HSE06 ΔSCF on r²SCAN+rVV10 geometries gives a surface O atom (bonded to Si, and to Hf of the adsorbate; 0.3 Å below the adsorbate-free surface's top heavy atom) beside the adsorbed product of the step O-Hf(C5H5)2Cl* + H2O → O-Hf(C5H5)2(OH)* + HCl (earlier: HfCp2Cl2 binds at O-H and loses Cl as HCl) on α-cristobalite SiO<sub>2</sub> (101) with silanol number α<sub>OH</sub> = 4.9 nm⁻² (single silanols) (coverage 0.61 per nm²) (remark: its lab check passed, but had no case like this; the product may have lower forms) an O 1s core-electron binding energy (CEBE) from the adsorbate-free substrate's vacuum level on a scale anchored to one measured line of 536.39 eV and an O 1s CLS relative to the substrate component of -1.56 eV.